* Ga2HfCl4F2 (C2/m): r²SCAN+SOC spin splitting of the valence band 0.00 meV, spin-splitting parameter α of the valence band 0.00 eV Å, SOC-induced conduction-band spin splitting 0.00 meV, spin-splitting coefficient α for conduction electrons 0.00 eV Å
* Y2Ag2Zn (P4/mbm): r²SCAN V/N 22.9 Å3/atom
* Pu2LiRbS4 (Cmcm, No. 63): r²SCAN calculated smallest direct band-gap energy Eg,dir 0.32 eV, calculated Eg (with SOC) 0.19 eV
* PrNa3I6 (C2, No. 5): r²SCAN+rVV10 shortest Pr–I bond length 3.14 Å, shortest Na–I bond length 3.16 Å
* Mg6LaSi2 (P4/mmm, No. 123): r²SCAN ρλ product along the least favorable axis 28.0 ×10⁻¹⁶ Ω m²
* OsYbSi (P4/nmm, No. 129): r²SCAN calculated Eg (with SOC) 0.00 eV
* Zn3Ba2Sb2O2 (I4/mmm, No. 139): r²SCAN modulus of the antimony nuclear quadrupole coupling e²Qq/h 71.7 MHz, highest NQR transition frequency for Sb 21.5 MHz, Vzz at the O nucleus 8.26 ×10²¹ V/m², asymmetry parameter of the electric field gradient at O 0.35, modulus of the oxygen nuclear quadrupole coupling e²Qq/h 5.12 MHz, highest NQR transition frequency for O 1.50 MHz
* Ta15Nb (Cmmm): r²SCAN unscreened Drude plasma frequency ħω_p 7.77 eV, smallest principal Drude plasma energy ħω_p 7.33 eV, lowest plasmon energy 21.74 eV, quasi-static Q_LSPR (−ε1/ε2) at 633 nm 0.69, opaque-surface solar absorptance α_sol 32 %, visible light transmittance of a 10 nm film 46 %
* HgCs2SiTe4 (I-42m, No. 121): r²SCAN+rVV10 elastic tensor component C11 31.3 GPa, elastic tensor component C12 13.0 GPa, elastic tensor component C13 9.0 GPa, elastic tensor component C33 57.0 GPa, elastic tensor component C44 8.1 GPa, elastic tensor component C66 5.7 GPa
* Pr2CeRb3Se6 (C2/m, No. 12): r²SCAN+rVV10 onset of opposite-spin states below the top of the valence band 1.43 eV, conduction band edge splitting ΔEc between spin channels 0.04 eV
* NbMnLaCaO6 (Pc, No. 7): r²SCAN+U E_form -3.15 eV atom⁻¹
* Sr5Zn6 (Cmmm): r²SCAN electron occupation of the 3d subshell per zinc atom 10, centroid of the occupied Zn 3d PDOS (EF = 0) -7.35 eV